the reaction HCHO* → CH2* + O* on Si-terminated CoSi2(111) precovered with 16.1 Si per nm², 1.12 nm² cell / rev-vdW-DF2 (remark: this method missed its lab check on clean surfaces' barriers) / energy barrier for the surface reaction from the adsorbed initial state 1.25 eV / reverse reaction barrier with respect to separately adsorbed products 0.99 eV / saddle-point energy with respect to the gaseous reactant -0.23 eV / TS energy shift, covered minus clean surface, gas-referenced 0.46 eV
the reaction CF2O* → CF2* + O* on Ir(211) / rev-vdW-DF2 (remark: this method missed its lab check) / energy barrier for the surface reaction from the adsorbed initial state 0.79 eV / saddle-point energy with respect to the gaseous reactant -0.29 eV
ScBr* → Sc* + Br* step on the mixed Al–Sc-terminated Al3Sc(111) slab / rev-vdW-DF2 (remark: this method missed its lab check) / energy barrier for the surface reaction from the adsorbed initial state 1.00 eV
*MoOI3 → *MoOI2 + *I over Mo(110) / optB88-vdW//rev-vdW-DF2 (remark: the same calculation in rev-vdW-DF2 missed its lab check; the barrier may be too low, as DFT didn't follow the whole path) / energy barrier for the surface reaction from the adsorbed initial state 0.19 eV